When the reaction N-H* + HfI4 → N-HfI3* + HI on β-Si3N4(0001) slab carrying 6.0 OH and 6.0 NH surface groups per nm² (1.50 nm² cell, gas at 10 Pa) is calculated with transition-state theory on optB88-vdW//r2SCAN+rVV10 (remark: r2SCAN+rVV10 missed its lab check on sticking probabilities; includes a surface proton's move; other bonds change too; the saddle may be that of another motion; the slab has a lower form; with estimated vibrations), the log10 of the net rate per site in s⁻¹ at 150 °C, ignoring competing reactions is -11.6, the log10 of the net rate per site in s⁻¹ at 250 °C, ignoring competing reactions is -7.3, the log10 of the net rate per site in s⁻¹ at 350 °C, ignoring competing reactions is -6.2 and the log10 of the net rate per site in s⁻¹ at 450 °C, ignoring competing reactions is -5.5.

When the reaction Hf(NMe2)4 → Hf(NMe2)3* + NMe2* (Hf(NMe2)4 = tetrakis(dimethylamido)hafnium) at a full inhibitor layer of (dimethylamino)dimethyl(octyl)silane (bound by SiMe2(nOct)(NMe2) → SiC12H28N* + ½ H2; 1.3 per nm²) on bare Cu(111) slab (1.48 nm² cell, gas at 10 Pa) is calculated with transition-state theory on r2SCAN+rVV10 (remark: not checked against measurements; an unconfirmed saddle; the inhibitors move aside, over an unknown barrier; the product can fall back, so it assumes a further step that takes 1 s; with estimated vibrations), the log10 of the net rate per site in s⁻¹ at 150 °C, ignoring competing reactions is -23.8, the log10 of the net rate per site in s⁻¹ at 250 °C, ignoring competing reactions is -22.8 and the log10 of the net rate per site in s⁻¹ at 350 °C, ignoring competing reactions is -22.1.

We ran transition-state theory on r2SCAN+rVV10 on the reaction C2H5O* → C2H4 + OH* at a full inhibitor layer of ethanol (bound by EtOH + OH* → C2H5O* + H2O; 3.4 per nm²) on amorphous SiO2 with 4.1 OH per 100 Å² of surface (1.45 nm² cell) (remark: this method missed its lab check on layers' densities and losses; one patch of a glass that a learned potential made; the slab has a lower form; with estimated vibrations) and found that its log10 of the net rate per site in s⁻¹ at 150 °C, ignoring competing reactions is -16.2, its log10 of the net rate per site in s⁻¹ at 250 °C, ignoring competing reactions is -10.7, its log10 of the net rate per site in s⁻¹ at 350 °C, ignoring competing reactions is -6.9 and its log10 of the net rate per site in s⁻¹ at 450 °C, ignoring competing reactions is -4.2.

We ran transition-state theory on r2SCAN+rVV10 on the reaction O-H* + MoCl5 → O-MoCl4* + HCl at a full inhibitor layer of trimethoxy(propyl)silane (bound by Si(nPr)(OMe)3 + H* → SiC5H13O2* + CH4O; 1.8 per nm²), less one molecule per cell, on TiN(111) terminated by a full O overlayer where the next N plane would sit, with one H per three O (1.62 nm² cell, gas at 10 Pa) (remark: not checked against measurements; each molecule is taken to wait as the bound ion; the adsorbed precursor is ionized, so this holds only at about one per cell; with estimated vibrations) and found that its log10 of the net rate per site in s⁻¹ at 250 °C, ignoring competing reactions is 2.9, its log10 of the net rate per site in s⁻¹ at 400 °C, ignoring competing reactions is 4.1 and its log10 of the net rate per site in s⁻¹ at 550 °C, ignoring competing reactions is 4.0.

We ran transition-state theory on optB88-vdW//r2SCAN+rVV10 on the reaction HfCpCl3 → C5H4Cl3Hf* + H* (by C-H scission; HfCpCl3 = trichloro(cyclopentadienyl)hafnium) at a full inhibitor layer of butanethiol (bound by BuSH → C4H9S* + ½ H2; 5.7 per nm²) on bare Ru(0001) slab (1.57 nm² cell, gas at 10 Pa) (remark: not checked against measurements; from a constrained structure, not a true saddle; the final products' energy is unknown; the inhibitors move aside, over an unknown barrier; with estimated vibrations) and found that its log10 of the net rate per site in s⁻¹ at 150 °C, ignoring competing reactions is -62.5, its log10 of the net rate per site in s⁻¹ at 250 °C, ignoring competing reactions is -50.9 and its log10 of the net rate per site in s⁻¹ at 350 °C, ignoring competing reactions is -43.0.

When the reaction OH* + BuNH2 → C4H10N* + H2O (BuNH2 = butylamine) on amorphous HfO2 with 6.7 OH per 100 Å² of surface (1.19 nm² cell, gas at 10 Pa) is calculated with transition-state theory on ωB97M-V//r2SCAN+rVV10 (remark: r2SCAN+rVV10 missed its lab check on sticking probabilities; one patch of a glass that a learned potential made), the log10 of the net rate per site in s⁻¹ at 150 °C, ignoring competing reactions is -5.6, the log10 of the net rate per site in s⁻¹ at 250 °C, ignoring competing reactions is -1.5, the log10 of the net rate per site in s⁻¹ at 350 °C, ignoring competing reactions is -0.6 and the log10 of the net rate per site in s⁻¹ at 450 °C, ignoring competing reactions is -0.3.

When the reaction MoO2(acac)2 → C10H13MoO6* + H* (by C-H scission; MoO2(acac)2 = bis(acetylacetonato)dioxomolybdenum) at a full inhibitor layer of butanethiol (bound by BuSH → C4H9S* + ½ H2; 5.9 per nm²), less one molecule per cell, on bare Mo(110) slab (1.54 nm² cell, gas at 10 Pa) is calculated with transition-state theory on r2SCAN+rVV10 (remark: not checked against measurements; a product has no bond to the surface, and might desorb; an unconfirmed saddle; assumes that the H is carried off; with estimated vibrations), the log10 of the net rate per site in s⁻¹ at 150 °C, ignoring competing reactions is -11.5, the log10 of the net rate per site in s⁻¹ at 250 °C, ignoring competing reactions is -10.3 and the log10 of the net rate per site in s⁻¹ at 350 °C, ignoring competing reactions is -9.5.

When the reaction [C2H5S]* + Hf(NMe2)4 → NMe2* + [C2H5S]Hf(NMe2)3 (Hf(NMe2)4 = tetrakis(dimethylamido)hafnium) at a full inhibitor layer of ethanethiol (bound by EtSH → C2H5S* + ½ H2; 6.1 per nm²) on bare W(110) (1.48 nm² cell, gas at 10 Pa) is calculated with transition-state theory on optB88-vdW//r2SCAN+rVV10 (remark: not checked against measurements; from a constrained structure, not a true saddle; the final products' energy is unknown; with estimated vibrations), the log10 of the net rate per site in s⁻¹ at 150 °C, ignoring competing reactions is -61.7, the log10 of the net rate per site in s⁻¹ at 250 °C, ignoring competing reactions is -51.2 and the log10 of the net rate per site in s⁻¹ at 350 °C, ignoring competing reactions is -44.1.

When the reaction [CHO2]* + Mo(CO)6 → [CHO2]Mo(CO)5* + CO at a full inhibitor layer of HCOOH (bound by HCOOH + OH* → CHO2* + H2O; 4.5 per nm²), less one molecule per cell, on amorphous Al2O3 with 7.2 OH per 100 Å² of surface (1.11 nm² cell, gas at 10 Pa) is calculated with transition-state theory on r2SCAN+rVV10 (remark: not checked against measurements; an unconfirmed saddle; one patch of a glass that a learned potential made; the slab has a lower form; with estimated vibrations), the log10 of the net rate per site in s⁻¹ at 150 °C, ignoring competing reactions is -8.7, the log10 of the net rate per site in s⁻¹ at 250 °C, ignoring competing reactions is -7.1 and the log10 of the net rate per site in s⁻¹ at 350 °C, ignoring competing reactions is -6.0.

When the reaction Ru(tmm)(CO)3 → Ru(tmm)(CO)2* + CO (Ru(tmm)(CO)3 = tricarbonyl(trimethylenemethane)ruthenium) at a full inhibitor layer of pyridine (bound by pyridine + H* → C5H6N*; 1.4 per nm²), less one molecule per cell, on amorphous TiO2 with 4.1 OH per 100 Å² of surface (1.46 nm² cell, gas at 10 Pa) is calculated with transition-state theory on rev-vdW-DF2//r2SCAN+rVV10 (remark: not checked against measurements; an unconfirmed saddle; one patch of a glass that a learned potential made; with estimated vibrations), the log10 of the net rate per site in s⁻¹ at 150 °C, ignoring competing reactions is -15.6, the log10 of the net rate per site in s⁻¹ at 250 °C, ignoring competing reactions is -12.8 and the log10 of the net rate per site in s⁻¹ at 350 °C, ignoring competing reactions is -10.9.

When the reaction O-[C4H12NSi]* + Ru(EtCp)2 → O-Ru(EtCp)* + [C4H12NSi]EtCp (Ru(EtCp)2 = bis(ethylcyclopentadienyl)ruthenium) at a full inhibitor layer of bis(dimethylamino)dimethylsilane (bound by SiMe2(NMe2)2 + H* → SiC4H12N* + C2H7N; 3.1 per nm²) on amorphous Ta2O5 with 4.7 OH per 100 Å² of surface (1.27 nm² cell, gas at 10 Pa) is calculated with transition-state theory on r2SCAN+rVV10 (remark: not checked against measurements; from a constrained structure, not a true saddle; one patch of a glass that a learned potential made; the final products' energy is unknown; the slab has a lower form; with estimated vibrations), the log10 of the net rate per site in s⁻¹ at 150 °C, ignoring competing reactions is -64.6, the log10 of the net rate per site in s⁻¹ at 250 °C, ignoring competing reactions is -52.7 and the log10 of the net rate per site in s⁻¹ at 350 °C, ignoring competing reactions is -44.6.

We ran transition-state theory on optB88-vdW//r2SCAN+rVV10 on the reaction MoO2Cl2 → MoOCl2* + O* on NiAl(110) (clean surface) (0.92 nm² cell, gas at 10 Pa) (remark: r2SCAN+rVV10 missed its lab check on sticking probabilities; a structure isn't fully relaxed; other bonds change too; the product can fall back, so it assumes a further step that takes 1 s; with estimated vibrations) and found that its log10 of the net rate per site in s⁻¹ at 150 °C, ignoring competing reactions is -6.5, its log10 of the net rate per site in s⁻¹ at 250 °C, ignoring competing reactions is -5.2, its log10 of the net rate per site in s⁻¹ at 350 °C, ignoring competing reactions is -4.2 and its log10 of the net rate per site in s⁻¹ at 450 °C, ignoring competing reactions is -3.6.